Simulation summary

Calculations on a neutral C vacancy defect (site 2 of 3) in C5 Ge1 Si5 Sn1 [P2] (relative to the pure elements, supercell of 24 atoms) with r2SCAN yield a formation energy E_f of 1.57 eV.

With MACE-MPA-0 (machine-learned potential), we obtain for a neutral Sr vacancy defect in Al3 Au1 Sr2 Zn4 [P-4m2] (relative to the pure elements, supercell of 40 atoms) a formation energy E_f of 2.90 eV.

With PBEsol, we obtain for a neutral O vacancy (2-fold site) in α-FeSO4 [Cmcm] (36-atom cell, from the pure elements) (remark: doubtful: the cell isn't fully relaxed) a formation energy E_f of 2.49 eV.

Calculations on a neutral Pd vacancy in Pd2Ag7 [P-62m] (27-atom cell, Ag-rich) with PET-OMat-S (machine-learned potential) (remark: doubtful: the cells may differ in a second way, such as a distortion that only some of them made, so their differences needn't come from the stated change) yield a formation energy E_f of 0.64 eV.

Calculations on a neutral In-on-Ga antisite in In2GaN3 [P31m] (36-atom cell, from the pure elements) with LDA (remark: doubtful: it includes the strain energy of another functional's geometry) yield a formation energy E_f of 0.93 eV.

Calculations on a neutral Pt vacancy defect (next to 4 Ga and 8 Pt) in Ga1 Pt6 Ti1 [P4/mmm] (relative to the pure elements, supercell of 32 atoms) with HSE06 (remark: doubtful: it includes the strain energy of another functional's geometry) yield a formation energy E_f of 1.45 eV.

Calculations on neutral Pt on the Ta site in Pt1 S2 Se2 Ta1 [P3m1] (relative to the pure elements, supercell of 24 atoms) with HSE06 (remark: doubtful: it includes the strain energy of another functional's geometry) yield a formation energy E_f of 2.32 eV.

Calculations on a neutral Nb vacancy defect (next to 4 Nb and 4 W) in Mo1 Nb2 W1 [F-43m] (relative to the pure elements, supercell of 32 atoms) with r2SCAN yield a formation energy E_f of 3.49 eV.

With r2SCAN, we obtain for a neutral Cu vacancy defect in Cl1 Cu1 In2 Se3 [P1] (relative to the pure elements, supercell of 35 atoms) a formation energy E_f of 0.97 eV.

Calculations on a neutral Ba vacancy defect (14-fold site) in Ag5 Ba6 Ga1 [C2/m] (relative to the pure elements, supercell of 24 atoms) with r2SCAN (remark: doubtful: the cell, or its vacuum, may be too small for this result) yield a formation energy E_f of 0.90 eV.

With HSE06, we obtain for neutral In on the Ga site (site 2 of 2) in Al2 Ga2 In3 P7 [R3m] (relative to the pure elements, supercell of 42 atoms) (remark: doubtful: it includes the strain energy of another functional's geometry) a formation energy E_f of 0.27 eV.

Calculations on a neutral O vacancy defect (site 2 of 3) in huntite-type LaFe3B4O12 (relative to the pure elements, supercell of 40 atoms) with HSE06 (remark: not the ground state; doubtful: it includes the strain energy of another functional's geometry) yield a formation energy E_f of 4.65 eV.

With HSE06, we obtain for neutral Pd on the Te site in Pd7 Te1 [Fm-3m] (Te-rich case, periodic cell with 32 atoms) (remark: doubtful: it includes the strain energy of another functional's geometry) a formation energy E_f of 1.99 eV.

Calculations on a neutral native Te interstitial in Ga8 S4 Se1 Te3 [P1] (relative to the pure elements, supercell of 32 atoms) with r2SCAN+D3(BJ) yield a formation energy E_f of 2.01 eV.

With r2SCAN+SOC, we obtain for neutral Al on the Mg site in Al1 Mg3 Y3 Zn2 [P31m] (relative to the pure elements, supercell of 27 atoms) (remark: doubtful: it includes the strain energy of another functional's geometry) a formation energy E_f of -0.49 eV.

Calculations on a neutral La vacancy in LaPd6In [P4/mmm] (32-atom cell, from the pure elements) with r2SCAN yield a formation energy E_f of 5.32 eV.

With rVV10, we obtain for a neutral Te vacancy defect (site 1 of 2) in Pt4 Se8 Te2 Ti1 [P3m1] (relative to the pure elements, supercell of 45 atoms) a formation energy E_f of 1.36 eV.

Calculations on a neutral Pd vacancy in pyrite-type PdN2 [Pa-3] (48-atom cell, Pd-rich) with vdW-DF2 (remark: doubtful: it includes the strain energy of another functional's geometry) yield a formation energy E_f of -0.50 eV.

Calculations on a neutral H interstitial in S1 Sc1 Se1 [C2/m] (relative to the pure elements, supercell of 36 atoms) with r2SCAN yield a formation energy E_f of 1.13 eV.

Calculations on neutral Y on the Au site (8-fold site) in Au4 Rh1 Y5 [P4/mmm] (relative to the pure elements, supercell of 40 atoms) with r2SCAN+SOC (remark: doubtful: it includes the strain energy of another functional's geometry) yield a formation energy E_f of 3.08 eV.

With r2SCAN+rVV10, we obtain for a neutral Sb vacancy defect (next to 5 S and 1 Se) in S3 Sb4 Se3 [P21/m] (relative to the pure elements, supercell of 40 atoms) (remark: doubtful: it includes the strain energy of another functional's geometry) a formation energy E_f of 2.90 eV.

With r2SCAN, we obtain for a neutral Rh vacancy defect in Rh4 Si3 Sr1 [P4/mmm] (relative to the pure elements, supercell of 32 atoms) a formation energy E_f of 2.70 eV.

Calculations on neutral As on the P site (site 1 of 4) in Al5 As1 P4 [Cm] (relative to the pure elements, supercell of 50 atoms) with r2SCAN yield a formation energy E_f of 0.26 eV.

Calculations on a neutral Ge vacancy defect (site 3 of 4) in C2 Ge4 Si5 Sn1 [P3m1] (relative to the pure elements, supercell of 36 atoms) with PET-OMAD-S (machine-learned potential) yield a formation energy E_f of 1.84 eV.